Calculated properties

According to r2SCAN+rVV10, C₃H₉Cl₂PPt (P2₁/c) has a H 1s-band center vs. VBM (occupied states) of -4.96 eV, a Cl 3p PDOS per atom integrated over occupied states of 5.4 and a Cl 3p-band center vs. VBM (occupied states) of -2.72 eV.
At the r2SCAN+rVV10 level, SrCd₂Br₆·8H₂O (P2₁2₁2) shows an energy above the hull (EAH) of 0.0 meV/atom, a cohesive energy Ec of 3.44 eV/atom and a crystallographic density Dx of 3.59 g/cm³.
At the r2SCAN+U level, Mn₃Cr₂Sn(PO₄)₆ (P1) shows a hole effective mass at 10 degrees from the crystallographic a direction of 14 m_0 and a hole effective mass at 10° from [011̄] of 18 m_0.
According to r2SCAN shifted to the HSE06 gap with spin–orbit coupling, CsLiPb2Cl6 (P1) has a refractive index n (λ → ∞) of 1.95, a clamped-ion dielectric permittivity ε(∞) of 3.79, a n at 589 nm of 2.04, a static electronic birefringence of 0.108, a birefringence (λ = 589 nm) of 0.150 and a V-number of 11.
At the r2SCAN+U level, Cs₂NaPuBr₅ (Cmc2₁) shows a depth of the other spin channel's band edge below the valence band maximum of 3.88 eV and a width of the fully spin-polarized energy window above the CBM of 0.40 eV.
According to r2SCAN+rVV10, RbTh₂Se₆ (Immm) (remark: metallic, and in good metals electrons carry most of the heat) has a K/μ of 1.78, a longitudinal wave velocity of 3.45 km/s, a shear-wave speed cs of 1.96 km/s, an average elastic wave velocity vm of 2.18 km/s, a Debye temperature of 210 K and a minimal lattice thermal conductivity (k_min) of 0.43 W/(m·K).
According to r2SCAN, Cu₃MgV₄O₁₄ (P1) has a second-order elastic constant C24 of -14.3 GPa, a second-order elastic constant C25 of 2.5 GPa, a second-order elastic constant C26 of -19.9 GPa, a second-order elastic constant C34 of -27.3 GPa, a second-order elastic constant C35 of -24.1 GPa and a second-order elastic constant C36 of -17.8 GPa.
At the r2SCAN level, Mg₂AuGa₈ (P4/mmm) shows an absorption cross section per unit volume of a small sphere in water from 400 to 700 nm of 5.3 μm²/μm³ and an absorption cross section per unit volume of a small sphere in water from 700 to 1350 nm of 1.5 μm²/μm³.
According to r2SCAN+U, BaCeTi₂O₅ (P4/mmm) has a plasma frequency of 2.25 eV, a square root of the mean-square Fermi velocity of 3.04 ×10⁵ m/s, a ρ0 × λ of 31.0 ×10⁻¹⁶ Ω m², a lowest plasma frequency ωp of 1.14 eV, a maximum plasma frequency of 2.63 eV and a resistivity × MFP along the best axis of 23.3 ×10⁻¹⁶ Ω m².
According to r2SCAN, LaY₃Ag₄ (P4/mmm) has a La 5d PDOS per atom integrated over occupied states of 2.5, a La 5d-band center vs. EF (occupied states) of -1.85 eV, a La 4f PDOS per atom integrated over occupied states of 0.2, a La 4f-band center vs. EF (occupied states) of -1.55 eV, an Y 4d PDOS per atom integrated over occupied states of 2.1 and an Y 4d-band center vs. EF (occupied states) of -1.84 eV.
According to r2SCAN, V₈Ge₂C₃N₃ (P3̄m1) has a density of states at the Fermi energy of 0.51 per eV per atom.
At the r2SCAN level, Ba2Au5Ge (Imm2) shows a mean imaginary dielectric constant ε₂ due to interband transitions at wavelengths of 800 to 2500 nm of 31.